DFT-r2SCAN run on OsSi [Pm3̄m], suspended (111)-oriented film, 1.1 nm in thickness,, 13 atomic layers, both faces Si-terminated, 300 K, current along [10-1] (remark: not checked against measurements) finished: ballistic conductance per width = 8.16 G₀/nm, ballistic conductance per cross-sectional area = 0.573 ×10¹⁵ S/m², ratio to the bulk's ballistic conductance per area = 1.25, ratio to the bulk's conductivity (at the same constant relaxation time) = 0.928
r2SCAN on r2SCAN+rVV10 geometries run on Si0.5Ge0.5(100)-(2×1), with one Cl on each dimer atom, Al atom (in C4H10AlO; bonded to O and C, and to Cl of the surface) of reacted AlMe2(OiPr) (split into C4H10AlClO (with Cl from the slab, with no bond to the surface) and CH3 (on Ge)), coverage 0.82 per nm² (remark: one random arrangement of the alloy; other products may be lower) finished: Bader charge of Al (ground state) = 2.33 e, Bader charge of Al (with the core hole, counting its charge) = 2.48 e, adsorbate's gain of Bader electrons with the core hole (which overstates the charge transfer) = 0.36
DFT-HSE06 run on baddeleyite (ZrO₂), vanadium on the Zr site, net spin 1 μB at charge 0 and 2 μB at charge -1 (remark: the carrier changes its orbital on the way; the host also self-traps holes; from an extrapolated curve; such barriers missed their lab check, and real ones can be far lower) finished: classical capture barrier from the configuration-coordinate curves (hole capture at charge -1) = 0.84 eV
DFT-HSE06 run on 4H-SiC, Ag on the Si site (AgSi), 4H polytype, charge 0, spin 3/2, on the hexagonal site of Si, about C3v symmetry, nucleus: C with 4 Si at 1.87 to 1.89 Å, 4.78 Å from the atom with the most spin, mean of 6 alike finished: isotropic ¹³C hyperfine coupling a = 4.28 MHz, axial ¹³C hyperfine coupling b (A∥ = a + 2b) = 1.63 MHz, net spin on the atom (in its Voronoi cell) = 0.042 electrons, net s spin on the atom (in its PAW sphere) = 0.003 electrons, net p spin on the atom (in its PAW sphere) = 0.025 electrons